DFT results

Task: estimate the LDA result for the neutral v_O defect (site 3 of 4) in orthorhombic Zr₂PbBaO₆ in Amm2 (relative to the pure elements, supercell of 30 atoms) (remark: doubtful: it includes the strain energy of another functional's geometry).
Answer: formation energy E_f 5.4 eV

Q: What does MS2 give for the neutral Geᵢ defect in rhombohedral ordered Si₀.₅Ge₀.₅ in R3m (Ge-rich environment, 32 atoms per supercell) (remark: doubtful: it includes the strain energy of another functional's geometry)?
A: The formation energy E_f is 4.0 eV.

Task: estimate the MACE-MPA-0 (machine-learned potential) result for the neutral v_O defect (site 1 of 2) in tetragonal ordered Hf₀.₅Zr₀.₅SiO₄ in I-4 (relative to the pure elements, supercell of 24 atoms).
Answer: formation energy E_f 5.8 eV

Task: estimate the PBE result for the neutral v_Ga defect (site 3 of 4) in triclinic Ga₂InAs₃ in P1 (relative to the pure elements, supercell of 24 atoms) (remark: doubtful: it includes the strain energy of another functional's geometry).
Answer: formation energy E_f 2.3 eV

Task: estimate the LDA result for the neutral Inᵢ defect in monoclinic ordered In₀.₅Al₀.₂₅Ga₀.₂₅N in Pm (relative to the pure elements, supercell of 32 atoms).
Answer: formation energy E_f 7.4 eV

Task: estimate the PET-OMAD-S+D3(BJ) (machine-learned potential) result for the neutral Se_Sb defect in tetradymite-type Sb₂SeTe₂ in R-3m (+2% biaxial (0001) strain, 35-atom supercell, elemental reference states).
Answer: formation energy E_f 0.9 eV

Q: What does PBEsol give for the neutral Hf_Ge defect in monoclinic ordered Hf₀.₅Ti₀.₅Ge₀.₅Si₁.₅ in C2 (relative to the pure elements, supercell of 36 atoms)?
A: The formation energy E_f is 1.3 eV.

Q: What does PBE give for the neutral v_Se defect in rhombohedral silver tin diselenide in R-3m (relative to the pure elements, supercell of 28 atoms)?
A: The formation energy E_f is 1.5 eV.

Task: estimate the PET-OMat-S (machine-learned potential) result for the neutral v_Hf defect in tetragonal hafnium germanate in I4₁/a (relative to the pure elements, supercell of 24 atoms).
Answer: formation energy E_f 16.7 eV

Task: estimate the MACE-MPA-0 (machine-learned potential) result for the neutral v_Ga defect in monoclinic Ga₂InP₃ in Cm (relative to the pure elements, supercell of 30 atoms).
Answer: formation energy E_f 2.6 eV

Q: What does PET-OMAD-S (machine-learned potential) give for the neutral Cᵢ defect in FeB-type titanium monosilicide in Pnma (Ti-rich environment, 32 atoms per supercell)?
A: The formation energy E_f is 1.3 eV.

Q: What does PBE give for a neutral O vacancy (4-fold site) in LaYO3 in P3m1 (30-atom cell, from the pure elements) (remark: doubtful: it includes the strain energy of another functional's geometry)?
A: The formation energy E_f is 6.5 eV.